Fr2NbOF5 (I4mm), -4.5% axial strain in the [100] direction / hybrid DFT (HSE06) / calculated smallest direct gap 6.265 eV
ReO3-type calcium hexafluorozirconate, (001) biaxial strain, ε∥ = +2.4%, ε⊥ = 0 / DD-RSH-CAM / calculated smallest direct gap 14.28 eV
Sn4SSeTe2 (R3m), +3.6% biaxial strain in the (11-20) plane / revPBE0 (remark: doubtful: the cells may differ in a second way, such as a distortion that only some of them made, so their differences needn't come from the stated change) / calculated smallest direct gap 1.254 eV / energy relative to the unstrained cell 11.48 meV/atom
AlBN2 (Cm) / HSE12 / calculated smallest direct gap 4.409 eV
CsRbThBaS4 (P2/m) / hybrid DFT (HSE06) / calculated smallest direct gap 3.120 eV
KZn2BO3Cl2 (R32) / PBE0 / calculated smallest direct gap 6.683 eV
MgAgCl3 (P-31m) / hybrid DFT (HSE06) / calculated smallest direct gap 4.693 eV
K2CaMg2Te4 (C2/m) / DFT-PBEsol / calculated smallest direct gap 1.907 eV